DFT results

| formula | space group | system | functional | remark | result |
|---|---|---|---|---|---|
| V_O near the m-HfO2(001)/a-SiO2 interface | - | 5.9 Å into the monoclinic HfO2 from interface 1, total charge 0, reaction: among the atoms of the O vacancy + H2, a step that breaks Hf-H, Hf-H and Hf-H and forms Hf-H and Hf-H | HSE06 hybrid DFT | one path at one site in one model; not checked against measurements | EIS relative to neutral site + H2(g) -0.88 eV; FS energy referenced to the separated reactants, neutral site and gas-phase H2 -0.77 eV |
| α-cristobalite SiO2(101) with 4.9 Q3 silanols per nm² | - | etch step (*O)2SiF2 + HF(g) + H2O(g) → (*O)SiF3 + *OH + H2O(g) (HF breaking the Si-O back bond, with H2O as the proton's relay; once the site has reacted with 1 HF), in-plane supercell area: 1.63 nm2 | transition-state theory on HSE06-D3(BJ)//r2SCAN+rVV10 | r2SCAN+rVV10 missed its lab check on barriers; the products lie above the transition state; the saddle may be that of another motion | common logarithm of the elementary-step rate constant in s⁻¹ at 25 °C, referenced to the adsorbed state -2.9; common logarithm of the elementary-step rate constant in s⁻¹ at 250 °C, referenced to the adsorbed state 3.8; common logarithm of the elementary-step rate constant in s⁻¹ at 600 °C, referenced to the adsorbed state 7.4 |
| gaseous ZrCl3(NHtBu) | - | name: (tert-butylamido)trichlorozirconium | ωB97X-D3(BJ) | - | stockholder (Hirshfeld) charge on Zr 0.63 e; minimum Hirshfeld atomic charge q(Cl) -0.21 e; maximum Cl partial atomic charge (Hirshfeld) -0.19 e; Hirshfeld charge on the tert-butylamido ligand -0.03 e |
| gaseous ZnCl(NEt2) | - | name: chloro(diethylamido)zinc | ωB97M-V without VV10//ωB97X-D3(BJ) | - | molecular dipole moment 2.64 D |
| Hf(NH3) on Hf/N-terminated HfN(100) | - | - | rev-vdW-DF2 | this method missed its lab check; the program warned about an electronic state | formation energy relative to Hf(s) and NH3(g) 1.19 eV |
| thermal ALD of RuSi on Ru/Si-terminated CsCl-type RuSi(110) from Ru(chd)(CO)3, then SiHCl3, then H2 | - | doses: 10 Pa for 2 s then 100 Pa for 10 s then 100 Pa for 10 s, with 5 s purges, chd: 1,3-cyclohexadiene | a mean-field microkinetic model on r2SCAN+rVV10//rev-vdW-DF2 (worse than guessing on published processes) | this model missed its lab check; growth from the precursor alone may be false; the model has no sink for the precursor's carbon, so any that stays limits growth; some by-products' volatility is assumed; a dose's limit may be the assumed depth at some temperatures | lower limit of the ALD temperature window (scanned from 50 to 400 °C) 400 °C |
| pristine Cu(111) | - | C atom (in C6H16NSi; bonded to H, N and 2 C; one of 2 alike) of reacted SiH3(NiPr2) (split into C6H16NSi (on Cu) and H (on Cu)), coverage = 1.14/nm2 | r2SCAN on r2SCAN+rVV10 geometries | other products may be lower; the hole is probably overscreened in this small cell; a charge-transfer final state, so the main line may lie higher | QTAIM charge of C in the presence of the core hole, including the hole's charge -0.69 e; adsorbate Bader electron gain in the core-hole state (overstates charge transfer) 0.56 |
| YCd3 | Fm-3m | r2SCAN-relaxed structure | LAK + Boltzmann transport with a constant relaxation time | the same calculation in r2SCAN missed its lab check on Hall coefficients for a constant mean free path | ordinary Hall coefficient R0 in the weak-field limit at 295 K (negative for electron-like carriers) -3.81 ×10⁻¹⁰ m³/C |
| the aqueous cleavage of the Si-O bond of SiF3-OPO(OH)2 (a cluster model of phosphosilicate glass) by water (helped by H3PO4) | - | 3 further explicit waters, etchant at 1 mol/L, associative path | PBE0-D3(BJ)/SMD//B3LYP-D4 | this method missed its lab check | Gibbs free energy of the reactant complex relative to the separated reactants at 25 °C -9.0 kJ/mol; Gibbs energy of activation Δ‡G for TS1 measured from the isolated reactants (formation of the Si-O bond, 25 °C) -5.1 kJ/mol; Gibbs free energy of the first intermediate (adduct) relative to the separated reactants at 25 °C -23.3 kJ/mol; free energy of the hydrogen-transfer transition state TS2 with respect to the isolated reactants at 25 °C -11.8 kJ/mol; second-intermediate free energy referenced to the free reactants (adduct, 25 °C) -35.6 kJ/mol; relative Gibbs energy of TS3 (Si-O scission, 25 °C, separated reactants = 0) -14.0 kJ/mol |
| gaseous FeF2⁺ | - | sextet, cation of: iron difluoride | ωB97X-D3(BJ) | - | zero-point energy EZP 0.109 eV |
| unsupported w-AlN(0001) film (P6_3mc, 2 cation layers) | - | 2×2 cell, with 3 × (OH⁻ added on the positive face and H⁺ added on the negative face) per 33 Å² cell, faces named by its polarization as cut | r2SCAN+rVV10 | not checked against measurements; the film left that phase as it relaxed, and what it became depends on the search; the phase may yet survive in DFT | average Bader charge per cation in cation layer 1 from the P+ surface 2.44 e; average Bader charge per cation in cation layer 2 from the P+ surface 2.42 e |
| bare W(110) surface | - | reaction Hf(OiPr)4 → Hf(OiPr)3* + OiPr* (Hf(OiPr)4 = tetraisopropoxohafnium) at a full inhibitor layer of (dimethylamino)trimethylsilane (bound by SiMe3(NMe2) → SiC5H14N* + ½ H2; 2.0 per nm²), supercell area 1.48 nm², p_gas = 10 Pa | transition-state theory on r2SCAN+rVV10 | not checked against measurements; a product has no bond to the surface, and might desorb; the inhibitors move aside, over an unknown barrier; the product can fall back, so it assumes a further step that takes 1 s; with estimated vibrations | log10 of the net turnover frequency in s⁻¹ at 150 °C, neglecting competing reactions -32.3; log10 of the net turnover frequency in s⁻¹ at 250 °C, neglecting competing reactions -29.7; log10 of the net turnover frequency in s⁻¹ at 350 °C, neglecting competing reactions -27.9 |
| OH-terminated amorphous HfO2 (6.7 OH nm⁻²) | - | reaction O-H* + Ru(EtCp)2 → O-Ru(EtCp)* + EtCpH (Ru(EtCp)2 = bis(ethylcyclopentadienyl)ruthenium), 1.19 nm² periodic slab model | HSE06-D3(BJ)//r2SCAN+rVV10 | not checked against measurements; one patch of a glass that a learned potential made | reaction energy with the products still adsorbed, referenced to the separated reactants 0.00 eV; ΔEr for non-interacting reactants going to non-interacting products 1.24 eV; reaction energy between isolated reactants and isolated products, surface annealed 1.15 eV; ΔE_des (gaseous product) 1.23 eV |
| decomposition step of surface-bound cyclic CH2CH2CH2CHCH to cyclic CH2CH2CHCHCH plus adsorbed H on Ir(211) | - | - | harmonic transition-state theory on RPBE//rev-vdW-DF2 | - | log10 of the rate constant of the forward reaction in s⁻¹ at 200 °C 11.1; log10 of the rate constant of the forward reaction in s⁻¹ at 300 °C 11.5; log10 of the rate constant of the forward reaction in s⁻¹ at 400 °C 11.8; log₁₀(k_−1/s⁻¹), reverse step, per site with θ = 1 for each reacting adsorbate, T = 300 °C 5.7; log10 of the reaction probability per incident gas molecule at 300 °C 0.0 |
| thermal ALD of TiAl on Al-terminated γ-TiAl(110) from Ti(N(CH3)2)4, then Al(N(CH3)2)3, then H2 | - | doses: 10 Pa for 2 s then 100 Pa for 10 s then 100 Pa for 10 s, with 5 s purges | a mean-field microkinetic model on rev-vdW-DF2 (worse than guessing on published processes) | this model missed its lab check; the model has no sink for the precursor's carbon, so any that stays limits growth; saturation is unsure, as dense layers rebuild the surface; no growth of TiAl, with solid TiC favoured; that may be false, as this functional puts deposition too far uphill; not yet steady | net Al deposition per ALD cycle at 200 °C 0.00 atoms/nm²; net Ti deposition per ALD cycle at 200 °C 0.00 atoms/nm²; net Al deposition per ALD cycle at 300 °C -0.013 atoms/nm²; net Ti deposition per ALD cycle at 300 °C 0.00 atoms/nm² |
| wurtzite zinc(II) oxide | - | P(Zn) defect, charge +3, C3v symmetry, local vibrational mode: the 2nd highest of 3 found about its light atoms, mainly a stretch of O-P | r2SCAN meta-GGA | further local modes may be missing | mode kinetic energy fraction on the defect P 0.45; highest single-atom kinetic energy fraction of the mode among 4 O neighbors at 1.57 Å from the defect P atom 0.37; fraction of the mode's kinetic energy on an O atom 1.57 Å from the defect's P (2nd largest fraction among 4 such atoms) 0.08; KE(O)/KE(mode) for O at 1.57 Å from defect P (3rd highest ratio of 4 such atoms) 0.06; fraction of the mode's kinetic energy on one O atom 1.57 Å from the defect P (4th largest among 4 such O atoms) 0.03; angle between the c axis and the displacement of the defect P atom 7 deg |
| titanium disilicide | Fddd | Br(i) defect, minimum-energy configuration, Br_Si plus kicked-out Si, Br coordination 5 Ti + 10 Si, off-lattice host Si, μ_Br from HBr (reactant) and H2 (product) | PBEsol on rescaled r2SCAN geometries | not checked against measurements | solution energy without ZPE correction 4.39 eV; solution energy with zero-point vibrational energy (ZPVE) evaluated at the r2SCAN level 4.39 eV |
| dissociative electron capture by MoCl3(NH2) in the gas phase giving MoCl3 + NH2⁻ | - | - | PBE0-D3(BJ)//ωB97X-D3(BJ) | not checked against measurements | thermodynamic threshold energy at 0 K 2.49 eV |
| diamond-cubic Ge | Fd-3m | interstitial F, at the measured lattice, charge +1 | r2SCAN meta-GGA | such values missed their lab check; one k-point can split like atoms by about 0.3 eV | ΔEB(Ge 2p) relative to the perfect crystal (initial state, mean of 2 atoms 4.0 Å from the defect centre) 0.26 eV; ΔEB(Ge 2p) relative to the perfect crystal (initial state, mean of 2 atoms 4.1 Å from the defect centre) 0.26 eV; Ge 2p XPS binding energy shift from the pristine host (initial-state approximation, one atom 4.3 Å away from the defect center) 0.25 eV |
| an O vacancy with added Cl near the interface of amorphous SiO2 on amorphous InGaZnO4 (model 2) | - | 0.4 Å into the amorphous SiO2 from interface 1 | r2SCAN meta-GGA | one site in one model; includes a wider rearrangement of the stack; not checked against measurements | energy change on passivation, atoms exchanged with Cl2 molecules, Fermi level at midgap of amorphous InGaZnO4 (negative if exothermic) -3.14 eV; energy of reaction for passivation from HCl with 1/2 H2 given off, Fermi energy at midgap of amorphous InGaZnO4 (negative = exothermic) -2.17 eV |
| 4H-silicon carbide | P63mc | N(i) defect, 4H structure, net charge +1, near-Cs geometry, strictly C1 | HSE06 at r2SCAN's lattice | - | d(N–C) at the defect 1.315 Å |
| magnesium metal | I4/mmm | - | DFT (PBEsol) | not checked against measurements; the lattice has imaginary phonons at 295 K in one or more functionals | Sharvin conductance per unit area through the (001) plane 0.852 ×10¹⁵ S/m²; Sharvin conductance per unit area through the (100) plane 0.886 ×10¹⁵ S/m²; Sharvin conductance per unit area through the (110) plane 0.899 ×10¹⁵ S/m²; Sharvin conductance per unit area through the (101) plane 0.889 ×10¹⁵ S/m²; Sharvin conductance per unit area through the (111) plane 0.902 ×10¹⁵ S/m²; orientation-averaged ballistic conductance per unit area 0.895 ×10¹⁵ S/m² |
| HCl-adsorbed β-Ga2O3(010) (rearranged, initially clean, 2.9 molecules/nm²) | - | in-plane supercell area: 1.37 nm2 | r2SCAN+rVV10 | - | mean Bader charge per added chlorine atom bonded to 1 Ga -0.61 e; average Cl-Ga distance for added Cl with 1 bonded Ga neighbors 2.158 Å |
| non-crystalline In–Ga–Zn oxide with [In]:[Ga]:[Zn] = 2:1:2 | - | O atom (bonded to 1 In and 3 Zn at 1.98 to 2.13 Å), quenched structure 2, no defects | r2SCAN meta-GGA | such values missed their lab check; a learned potential made the glass; the sign means little, as η is near 1 | ¹⁷O NMR quadrupolar coupling parameter C_Q -2.94 MHz; electric-field-gradient (EFG) asymmetry η 0.97 |
| the aqueous equilibrium [Cr(OH)2(H2O)4]⁺ ⇌ [Cr(OH)3(H2O)3] + H⁺ | - | - | ωB97M-V/C-PCM//B3LYP-D4 with no outer waters and a literature proton hydration energy | the same calculation in ωB97M-V/SMD missed its lab check | negative base-10 logarithm of the acid dissociation constant at 25 °C 5.7 |
| glassy Si3N4 | - | one He atom, closest guest–host pair He···N at 1.98 Å, in one cell's bottleneck, bounded by a ring of 4 Si plus 4 N and centred 1.75 Å from the nearest atom of the glass without the guest | PBE0-D3(BJ) on r2SCAN+rVV10 geometries | not checked against measurements; a learned potential made the glass | Ea for permeation (highest transition state on the easiest route through the glass vs. the free gas) 2.12 eV; energy barrier for diffusion along the easiest path through the glass (highest point minus lowest-energy site) 2.05 eV |
| gaseous GaH2(NEt2) | - | name: (diethylamido)dihydridogallium | ωB97M-V//ωB97X-D3(BJ) | - | contribution of nitrogen 2p atomic orbitals to the molecular orbital that loses an electron on vertical ionization 69 %; contribution of carbon 2p atomic orbitals to the molecular orbital that loses an electron on vertical ionization 10 %; contribution of hydrogen 1s atomic orbitals to the molecular orbital that loses an electron on vertical ionization 9 %; contribution of gallium 4p atomic orbitals to the molecular orbital that loses an electron on vertical ionization 8 %; RMS radius of the orbital vacated by vertical ionization 1.6 Å |
| amorphous InGaZnO4 with 6.9 OH per nm² | - | reaction O-H* + O-Si(SiCl3)Cl2* → (O)2Si(SiCl3)Cl* + HCl (later ligand exchange; following O-H* + Si2Cl6 → O-Si(SiCl3)Cl2* + HCl; the grafted Si is bonded to one O of the surface; SiCl3 = trichlorosilyl), 1.16 nm² cell | HSE06-D3(BJ)//r2SCAN+rVV10 | r2SCAN+rVV10 missed its lab check on barriers; may be largely strain; one patch of a glass that a learned potential made | energy barrier 0.36 eV; reverse barrier from the adsorbed products 0.58 eV; overall barrier height, largest energy difference between any state and a later, higher one, counting desorption 0.50 eV |
| Co(cyclo[CCHCHCHCH]) adsorbed on Co/Si-terminated CoSi(100) | - | - | rev-vdW-DF2 | this method missed its lab check | ΔEf (vs. Co(s), CH4(g), H2(g)) 5.13 eV |
| diamond cubic silicon | - | Cd(i) defect, charge +1, spin 1/2, about Td symmetry, nucleus: Si with 4 Si at 2.35 to 2.36 Å, 4.72 Å from the atom with the most spin, mean of 4 alike | PBEsol on HSE06 geometries | this charge is never the stable one; probably depends on the cell's size | spin density integrated over the atom's Voronoi cell 0.004 electrons |
| the gas-phase ion-pair formation e⁻ + WF2(NH2) → WF2⁺ + NH2⁻ + e⁻ | - | - | r2SCAN-D4//ωB97X-D3(BJ) | not checked against measurements; a ground state's spin is unsure | thermodynamic threshold energy at 0 K 11.73 eV |
| one Ni atom on free-standing monolayer 1T-HfSe2 with two Se vacancies, one in each face and as close as they can be | - | at the transition state for passing through | r2SCAN+rVV10 | the spin state depends on the k-mesh | atomic moment of nickel by Hirshfeld analysis 0.01 μ_B; total spin magnetic moment 2 μ_B |